Simulation summary

## Zn$_2$SiO$_4$-III in #62, sheared by +1.5% between the [001] and [010] axes
r2SCAN+D4 results
energy relative to the unstrained cell: 0.360 meV/atom
shear stress: 0.631 GPa

## GaAs, sheared by +6.75% between the [001] and [110] axes
DFT-PBEsol results
energy relative to the unstrained cell: 17.67 meV/atom
shear stress: 3.687 GPa

## orthorhombic InS in #58, (100)-plane biaxial strain: +0.5%
PET-OMat-S (machine-learned potential) results
energy relative to the unstrained cell: 0.226 meV/atom
mean in-plane stress, positive in tension: 0.222 GPa

## akimotoite (MgSiO$_3$), +4.5% axial strain in the [0001] direction
DFT-r2SCAN results
energy relative to the unstrained cell: 18.22 meV/atom
uniaxial stress, positive in tension: 14.90 GPa

## CuAu-ordered CuInSe$_2$, (001)-plane biaxial strain: +1.5%
DFT-PBEsol results
energy relative to the unstrained cell: 1.932 meV/atom
mean in-plane stress, positive in tension: 0.904 GPa

## cubic Ti$_3$Pt in #223, sheared by +4.5% between the [001] and [110] axes
EAM (force field) results
energy relative to the unstrained cell: 1.466 meV/atom
shear stress: 0.621 GPa

## Ag, +1% axial strain in the [110] direction
PET-MAD-S 1.6 (machine-learned potential) results
energy relative to the unstrained cell: 0.431 meV/atom
uniaxial stress, positive in tension: 0.772 GPa

## Ga₂Ag₂SeSTe₂ in C2, (001) in-plane biaxial strain of -0.5%
DFT-PBEsol results
energy relative to the unstrained cell: 0.288 meV/atom
mean in-plane stress, positive in tension: -0.357 GPa

## cubic double perovskite Sr$_2$AlNbO$_6$, (111)-plane biaxial strain: +2%
DFT-r2SCAN results
energy relative to the unstrained cell: 10.99 meV/atom
mean in-plane stress, positive in tension: 7.534 GPa

## rhombohedral Sn$_2$Pb$_3$Se$_2$Te$_3$ in #160, -2.4% axial strain in the [1-100] direction
DFT (LDA) results
energy relative to the unstrained cell: 3.258 meV/atom
uniaxial stress, positive in tension: -1.469 GPa

## zincblende MgSe, (111)-plane biaxial strain: +1.5%
DFT-PBEsol results
energy relative to the unstrained cell: 2.934 meV/atom
mean in-plane stress, positive in tension: 1.211 GPa

## rhombohedral MgZn$_4$S$_4$Se in #160, (0001)-plane biaxial strain: +2%
SOGGA results
energy relative to the unstrained cell: 6.401 meV/atom
mean in-plane stress, positive in tension: 2.602 GPa

## CsAuMgTe2 in Cmme, -1.5% biaxial strain in the (010) plane
DFT-PBEsol results
energy relative to the unstrained cell: 1.304 meV/atom
mean in-plane stress, positive in tension: -0.413 GPa

## rhombohedral Pd$_2$CuSn$_4$ in #166, sheared by +3.6% between the [0001] and [1-100] axes
PET-OMAD-S (machine-learned potential) results
energy relative to the unstrained cell: 2.974 meV/atom
shear stress: 1.292 GPa

## orthorhombic Al$_6$P$_5$As in #21, +2.4% strain along the [010] axis, no transverse cell relaxation
DFT-PBEsol results
energy relative to the unstrained cell: 4.525 meV/atom
uniaxial stress, positive in tension: 2.934 GPa

## orthorhombic Mg$_2$SiO$_4$ in #36, (001)-plane biaxial strain: +2.4%
DFT-r2SCAN results
energy relative to the unstrained cell: 11.16 meV/atom
mean in-plane stress, positive in tension: 7.995 GPa

## Zn4S3Te in R3m, -4.5% uniaxial strain along [0001]
Stillinger-Weber (force field) results
energy relative to the unstrained cell: 15.16 meV/atom
uniaxial stress, positive in tension: -4.941 GPa

## triclinic CdAl$_2$SeTe$_3$ in #1, +3% axial strain in the [010] direction
DFT-PBEsol results
energy relative to the unstrained cell: 2.501 meV/atom
uniaxial stress, positive in tension: 0.905 GPa

## orthorhombic YSc$_2$InN$_4$ in #47, (010)-plane biaxial strain: +0.75%
DFT-PBEsol results
energy relative to the unstrained cell: 1.550 meV/atom
mean in-plane stress, positive in tension: 2.812 GPa

## AuIn2 in Fm-3m, +1.6% uniaxial strain along [111]
r2SCAN+SOC results
remark: doubtful
energy relative to the unstrained cell: 0.360 meV/atom

## tetragonal BeMgZn$_2$S$_4$ in #111, (100)-plane biaxial strain: -1%
PET-OMat-S (machine-learned potential) results
energy relative to the unstrained cell: 1.141 meV/atom
mean in-plane stress, positive in tension: -0.961 GPa

## Ba2Ga2TaNbO10 in P-1, +2.4% biaxial strain in the (001) plane
DFT-r2SCAN results
energy relative to the unstrained cell: 7.421 meV/atom
mean in-plane stress, positive in tension: 3.449 GPa

## rhombohedral ReB$_2$ in #166, ε$_{biax}$ = +1.6% in the (10-10) plane, all other strains zero
PET-OMAD-S (machine-learned potential) results
energy relative to the unstrained cell: 10.27 meV/atom
mean in-plane stress, positive in tension: 11.35 GPa

## A15 Fe in Pm-3n, +1.2% biaxial strain in the (001) plane
MEAM (force field) results
energy relative to the unstrained cell: 3.653 meV/atom
mean in-plane stress, positive in tension: 3.981 GPa